Simulation summary

Compound & Symmetry & System & Method & Result \\
\hline
Mo (molybdenum) & #229 & random distribution of P on the Mo sublattice, 12.0 for every 100 atomic sites of the perfect crystal & DFT-PBEsol & typical dNN(P–P) 3.16 Å; typical distance d(P–Mo) to the closest Mo atom 2.53 Å; typical dNN(Mo–Mo) 2.65 Å \\
Co (cobalt) & #194 & random distribution of P on the Co sublattice, 6.2 per 100 host sites, ferromagnetic initial configuration & DFT-PBEsol & typical dNN(P–P) 3.34 Å; typical distance d(P–Co) to the closest Co atom 2.32 Å; typical dNN(Co–Co) 2.41 Å \\